Computed values

hexagonal Re2WC (space group P-6m2) by r²SCAN => density 18.55 g/cm³, energy relative to the most stable decomposition products 206 meV atom⁻¹, cohesive energy 7.55 eV per atom, N(E_F) 0.59 per eV per atom
triclinic Rb2PdAu2C4N4 (space group P-1) by r2SCANh => heat of formation 0.02 eV per atom